First-principles data

Calculations on the band of the bend of OH bonded to Si (mixed with the rock of CH3 bonded to N; one mode per cell) at the reacting site after the step O-H* + Hf(NEtMe)4 → O-Hf(NEtMe)3* + HNEtMe on (2×1)-reconstructed Si(100) surface with each dimer capped by one OH and one H and all OH on the same side of the row (supercell cross-section 1.2 nm²) with rev-vdW-DF2 (remark: the product may have lower forms) yield a harmonic wavenumber of 1059 cm-1.

Calculations on a solute Ti atom at the (111) pure twist boundary (Σ7 CSL) in fcc Cu (solute concentration at the boundary of 1 atom/1.16 nm²) with r2SCAN (remark: only its sign was checked against measurements) yield a Rice-Wang change in the work of separation per solute atom (negative if embrittling) (solute at its most stable site on either fracture surface) of 0.05 eV and a change in the work of separation per area (solute at its most stable site on either fracture surface) of 0.01 J/m².

Calculations on the gas-phase electron–SiHBr2 collision process yielding the SiHBr⁺ fragment ion, a neutral Br atom and 2 free electrons with ωB97M-V//ωB97X-D3(BJ) (remark: not checked against measurements) yield a thermochemical threshold energy at 0 K of 11.48 eV.

Calculations on a C atom (in C14H16Ru; bonded to 2 H and 2 C; one of 2 alike) of reacted Ru(EtCp)2 (split into C14H16Ru (on Ru) and 2 × H (on Ru)) on bare Ru(0001) (coverage 0.99 per nm²) with r²SCAN on r²SCAN+rVV10 geometries (remark: other products may be lower; the hole is probably overscreened in this small cell; a charge-transfer final state, so the main line may lie higher) yield a Bader charge of C (with the core hole, counting its charge) of -1.07 e and an adsorbate's gain of Bader electrons with the core hole (which overstates the charge transfer) of 0.58.

Calculations on an extra H2O (molecular or dissociated to form two hydroxyls) in amorphous InGaZnO4 (at a site beside a void where it rests at charge 0 as two hydroxyls, with O bonded to Ga at 1.83 Å, Zn at 1.92 Å, and O bonded to Ga at 1.91 Å, In at 2.11 Å) with HSE06 (remark: a learned potential made the glass; not checked against measurements, and a related check on crystals missed; one site in one model; includes a lasting rearrangement of the glass) yield an energy as two hydroxyls less that as the whole molecule of -0.62 eV.

Calculations on the aqueous equilibrium [Ru(H2O)6]³⁺ + CH3O3S⁻ ⇌ [Ru(CH3O3S)(H2O)5]²⁺ + H2O (ligand, in any protonation state: methanesulfonate) with LC-ωPBE-D3(BJ)/SMD//B3LYP-D4 with no outer waters (remark: the same calculation in ωB97M-V/SMD missed its lab check; the method's mean absolute error on like measurements is 8.8 log units) yield a log10 of the binding constant at 25 °C of 6.3.

Calculations on hexagonal wurtzite Al0.75Sc0.25N having Zn on 12.5% of its cation sites and compensating vacancies on 4.17% of its N sites (zero stress, one Al30Sc12Zn6N46 SQS supercell, coherent switching path through the planar layered-hexagonal structure) with r²SCAN+rVV10 (remark: this method missed its lab check; real films switch at far lower fields) yield an intrinsic coercive field from the path's steepest slope (forward) of 12.9 MV/cm and an intrinsic coercive field from the path's steepest slope (backward) of 12.2 MV/cm.

Calculations on Co on Rh's site at the 1/2⟨110⟩ 60° dislocation in Rh (Fm-3m) (Burgers vector 1/2⟨110⟩, line along ⟨110⟩, glide plane (111), one defect per 8.0 Å of line) with RPBE on PBEsol geometries (remark: the same calculation in r2SCAN missed its lab check in other metals) yield a binding energy to the dislocation (positive if they attract) of 0.26 eV.

Calculations on H atom transfer from adsorbed SiH2I to the Si-terminated NbSi2(10-12) surface, leaving SiHI* with harmonic transition-state theory on optB88-vdW//rev-vdW-DF2 (remark: the same calculation in rev-vdW-DF2 missed its lab check on barriers; a bond is so stretched that an adsorbate may be little more than its pieces; further bonds break past the saddle) yield a log10 of the forward rate constant in s⁻¹ (200 °C) of 10.8, a log10 of the forward rate constant in s⁻¹ (300 °C) of 11.2 and a log10 of the forward rate constant in s⁻¹ (400 °C) of 11.4.

Calculations on (Mg, Sb) co-doped anatase TiO2 (1 Mg_Ti + 2 Sb_Ti in 8 f.u.) (lowest-energy configuration found, zero stress, space group P2, axes of the ideal anatase cell with a ≤ b) with r²SCAN+rVV10 (remark: this method missed its lab check) yield a soft-mode frequency along a of 135 cm-1, a soft-mode frequency along b of 135 cm-1, a soft-mode frequency along c of 317 cm-1, a soft-mode share of the ionic permittivity along a of 0.14, a soft-mode share of the ionic permittivity along b of 0.14 and a soft-mode share of the ionic permittivity along c of 0.11.

With HSE06 on r²SCAN geometries, we obtain for an O atom (bonded to 1 In and 2 Ga; 3.38 Å from the defect) at interstitial H (charge +1; as a hydroxyl; nearest metals Ga at 2.5 Å, Ga at 2.6 Å, In at 2.7 Å, In at 3.0 Å and In at 3.0 Å) in a-In-Ga-O (cation ratio In:Ga = 1:1) (remark: such values missed their lab check; a learned potential made the glass) a quadrupole coupling C_Q of ¹⁷O of 5.09 MHz.

Calculations on the solute Sn on the (110) surface of Mo (Im-3m) (unreconstructed, with the step along [1-11], on the vicinal (5 4 -1) surface with terraces 11.5 Å wide, one Sn per 8.1 Å of step) with PBEsol (remark: not checked against measurements) yield a binding energy to the step (from its best terrace site to its best step site, positive if it gathers at steps) of 0.22 eV, a change in the step energy per length (on moving the Sn from the terrace to the step) of -26 meV/Å, a log10 of the ratio of its best step site's occupancy to its best terrace site's (dilute Boltzmann estimate at 25 °C) of 3.6, a log10 of the ratio of its best step site's occupancy to its best terrace site's (dilute Boltzmann estimate at 200 °C) of 2.3 and a log10 of the ratio of its best step site's occupancy to its best terrace site's (dilute Boltzmann estimate at 400 °C) of 1.6.

Calculations on aqueous N2H6²⁺ (singlet, protonated at amine N ×2; ligand, in any protonation state: hydrazine) with ωB97M-V/SMD//B3LYP-D4 with no outer waters yield a HOMO energy of -17.786 eV, a LUMO energy (may be a diffuse state) of 0.686 eV, a continuum solvation energy of -1193.2 kJ/mol and a dipole moment (about the center of mass) of 0.00 D.

With scalar-relativistic r²SCAN, we obtain for an isolated system of one neutral boron atom and one neutral rubidium atom (for the lowest state found, signed by the polarity of the rubidium end) a dipole moment (0.4 Å apart) of -0.94 D, a dipole moment (0.45 Å apart) of -0.95 D, a dipole moment (0.5 Å apart) of -0.96 D, a dipole moment (0.6 Å apart) of -0.99 D, a dipole moment (0.7 Å apart) of 2.25 D and a dipole moment (0.8 Å apart) of 3.18 D.

With r²SCAN on r²SCAN+rVV10 geometries, we obtain for an O atom (bonded to H and C, and to Mg of the surface; donating an H bond to O) of intact adsorbed MeOH on pristine MgO(100) (adsorbed at an areal density of 0.71/nm²) a Bader charge of O (ground state) of -1.26 e, a Bader charge of O (with the core hole, counting its charge) of -0.74 e and an adsorbate's gain of Bader electrons with the core hole (which overstates the charge transfer) of 0.16.

Calculations on NH3_ad on N-term. ε-TaN(10-11) with r²SCAN+rVV10//rev-vdW-DF2 (remark: the same calculation in rev-vdW-DF2 missed its lab check on binding energies) yield a harmonic free energy of adsorption at 10 Pa (200 °C) of -0.68 eV, a harmonic free energy of adsorption at 10 Pa (300 °C) of -0.46 eV and a harmonic free energy of adsorption at 10 Pa (400 °C) of -0.24 eV.